Calculated properties

Q: What does TPSS give for the (101̄1) Ba₂SeH₂ surface (space group #164) (film 17.3 angstroms in thickness) (remark: doubtful: it includes the strain energy of another functional's geometry)?
A: The surface energy is 0.63 J/m².

Q: What does r2SCAN+D3(BJ) give for the (100) RbLiWO₄ surface (space group #82) (film 8.6 angstroms in thickness)?
A: The surface energy is 0.43 J/m².

Q: What does PET-MAD-S 1.6 (machine-learned potential) give for the (100) surface of La2Ir2Cu (space group Immm) (6.4 Å film)?
A: The surface energy is 1.32 J/m².

Q: What does DFT-r2SCAN give for the (101̄0) RuCuZn₂ surface (space group #166) (film 7.7 angstroms in thickness)?
A: The surface energy is 1.62 J/m².

Task: estimate the DFT-r2SCAN result for the (100) PdCrO₄ surface (space group #109) (film 9.5 angstroms in thickness).
Answer: surface energy 0.87 J/m²

Task: estimate the r2SCAN+rVV10 result for the (001) Li₂Cu₂TiS₄ surface (space group #121) (film 11.2 angstroms in thickness).
Answer: surface energy 0.56 J/m²

Q: What does DFT (LDA) give for the (112̄0) ordered Mg₀.₂₅Cd₀.₇₅S₀.₇₅Se₀.₂₅ surface (space group #156) (film 10.4 angstroms in thickness) (remark: doubtful: it includes the strain energy of another functional's geometry)?
A: The surface energy is 0.49 J/m².

Task: estimate the vdW-DF3-opt2 result for the (112̄0) ordered Ga₀.₂Al₀.₈As₀.₂Sb₀.₈ surface (space group #160) (film 6.4 angstroms in thickness) (remark: doubtful: it includes the strain energy of another functional's geometry).
Answer: surface energy 0.69 J/m²

Q: What does SevenNet-0 (machine-learned potential) give for the (100) BaMgPtGe₂ surface (space group #119) (film 6.6 angstroms in thickness)?
A: The surface energy is 0.56 J/m².

Task: estimate the HSE12+SOC result for the (100) ordered Sc₀.₄In₀.₄Ga₀.₂N surface (space group #12) (film 18.4 angstroms in thickness) (remark: doubtful: it includes the strain energy of another functional's geometry).
Answer: surface energy 3.13 J/m²

Task: estimate the DFT-r2SCAN result for the (010) TlGeI₃ surface (space group #62) (film 6.5 angstroms in thickness).
Answer: surface energy 0.15 J/m²

Task: estimate the SevenNet-0 (machine-learned potential) result for the (11-20) surface of RbCoBiCl6 (space group P312) (6.7 Å film).
Answer: surface energy 0.05 J/m²

Q: What does DFT (LDA) give for the (110) surface of Hf5CuZn4 (space group P4/mmm) (9.2 Å film) (remark: doubtful: it includes the strain energy of another functional's geometry)?
A: The surface energy is 2.37 J/m².

Q: What does DFT-PBEsol give for the (110) Ti₂V₂GaS₈ surface (space group #44) (film 14.5 angstroms in thickness)?
A: The surface energy is 0.40 J/m².

Task: estimate the DFT (LDA) result for the (101̄0) TiTaAl surface (space group #194) (film 11.8 angstroms in thickness) (remark: doubtful: it includes the strain energy of another functional's geometry).
Answer: surface energy 2.78 J/m²

Q: What does SevenNet-l3i5 (machine-learned potential) give for the (110) VWGe₄ surface (space group #123) (film 6.9 angstroms in thickness)?
A: The surface energy is 0.98 J/m².

Q: What does DFT-HSE06 give for the (110) surface of Ni2Ge3O8 (space group C2/m) (9.8 Å film)?
A: The surface energy is 1.25 J/m².

Task: estimate the DFT-PBEsol result for the (001) sodium hydrogen fluoride surface (space group #58) (film 6.9 angstroms in thickness).
Answer: surface energy 0.28 J/m²

Task: estimate the DFT-HSE06 result for the (110) lutetium polonide surface (space group #225) (film 13.0 angstroms in thickness) (remark: doubtful: it includes the strain energy of another functional's geometry).
Answer: surface energy 0.44 J/m²

Q: What does DFT-r2SCAN give for the (100) In₃Sn surface (space group #139) (film 7.0 angstroms in thickness)?
A: The surface energy is 0.37 J/m².

Q: What does DFT-r2SCAN give for the (001) rock-salt sodium hydride surface (film 14.3 angstroms in thickness)?
A: The surface energy is 0.26 J/m².

Q: What does DFT (LDA) give for the (100) iridium dioxide surface (space group #136) (film 11.2 angstroms in thickness) (remark: doubtful: it includes the strain energy of another functional's geometry)?
A: The surface energy is 2.74 J/m².

Task: estimate the MACE-MPA-0 (machine-learned potential) result for the (110) CrRh surface (space group #123) (film 7.4 angstroms in thickness).
Answer: surface energy 2.24 J/m²

Q: What does LDA+U give for the (10-10) surface of SrNiO3 (space group P63mc) (9.3 Å film) (remark: doubtful: it includes the strain energy of another functional's geometry)?
A: The surface energy is 0.90 J/m².